Ge₂BiSb₃Te₈, freestanding sheet, +2.25% biaxial strain in its plane by DFT-r2SCAN -> average nearest-neighbor distance 2.972 Å, thickness t measured between outermost atomic centres 11.04 Å, shortest Bi–neighbor distance in the first coordination shell 3.107 Å, longest Bi–X distance (X = first-shell neighbor) 3.213 Å
Al₂PAs in P3m1, +3.6% shear strain between [1-100] and [0001] by DFT-PBEsol -> average nearest-neighbor distance 2.392 Å, shortest As–neighbor distance in the first coordination shell 2.425 Å, longest As–X distance (X = first-shell neighbor) 2.464 Å
RuPdGe2 in P21, +2.4% biaxial strain in the (001) plane, other dimensions held by DFT-PBE -> average nearest-neighbor distance 2.496 Å, shortest Pd–neighbor distance in the first coordination shell 2.538 Å, longest Pd–X distance (X = first-shell neighbor) 3.122 Å
Cs₂Ge₂Cl₃Br₃ in P4mm, on the lattice of Cs2Sn2Cl3Br3 by DFT-PBEsol -> average nearest-neighbor distance 2.877 Å, average distance from the Ge site to its 6 nearest neighbors 2.834 Å